| crystal | case | theory | remark | result |
|---|---|---|---|---|
| T-phase (P42/nmc) HfO₂ (110) film with 6 layers of metal ions and vacuum on both sides | indexed on a 3.6 × 3.6 × 5.2 Å cell, with 1 × (O replaced by 2 F) on each face per 26 Å² cell | LDA on r²SCAN+rVV10 geometries | not checked against measurements; it may have no barrier to the lower form; the bare film was held to its symmetry; only metastable | reaction energy relative to the bare film per O replaced by 2 F, consuming HF and releasing H₂O (negative if favorable) -2.897 eV |
| isolated slab with 2 metal-atom layers built from bulk ferroelectric Pca21 ZrO₂ in the (001) orientation | polar axis c, with 2 H2O taken up on each face per 27 Å² cell, faces named by its polarization as cut | r²SCAN on r²SCAN+rVV10 geometries | the same calculation in r2SCAN+rVV10 missed its lab check; the film left that phase as it relaxed, and what it became depends on the search; rough, as the bare film leaves this phase | [E(slab + n H₂O) − E(bare slab) − n E(H₂O)]/n -1.291 eV |
| a free-standing (001) film of 12 cation layers cut from polar orthorhombic (Pca21) Hf0.5Zr0.5O2 | polar axis c, Hf and Zr in alternate planes, with 1 × (F⁻ added on the positive face and O replaced by F on the negative face) per 26 Å² cell | PBEsol on r²SCAN+rVV10 geometries | not checked against measurements; rough, as the bare film leaves this phase | total-energy change from the pristine slab per charge pair introduced at the surfaces, with HF as reactant and H₂O as product (negative = exothermic) -2.068 eV |